r²SCAN gives the recoil ejection of AlF from the surface of rearranged form of amorphous Al2O3 with F, then modified (O replaced by 2 F: 5.4 per nm²) (outward-normal kick to the whole AlF group incl. shared ligands, 1 Al-O, 3 Al-F and 1 F-Al bonds to the surface, Al 2.14 Å below the highest atom, 1.11 nm² cell, 0 K) (remark: a learned potential made the glass) a pre-kick Al-O surface-attachment bond length of 1.77 Å, an average Al-F bond length to the surface before the kick of 1.82 Å, a pre-kick F-Al surface-attachment bond length of 1.99 Å, an Al-F bond length within the group before the kick of 1.74 Å, a total QTAIM charge of the group prior to recoil of 1.66 e and a q_Bader of the kicked Al (before the kick) of 2.53 e.